Calculated properties

Ge dangling bond (backed by two Ge and one O) with P in place of the Ge near the interface of Al2O3 on Ge(001), depth 0.2 Å in the Ge, lower (001) face against Al2O3, interface 2 by HSE06 hybrid DFT (remark: one site in one model; not checked against measurements) -> passivation reaction energy (negative if exothermic) exchanging atoms with black P and Ge (Fermi level at mid-gap of Ge) -0.38 eV